DFT results

[PET-OMat-S (machine-learned potential)] FeIr3Zn2 (space group Cmmm), (010) surface, 19.0 Å film: surface energy = 2.1 J/m²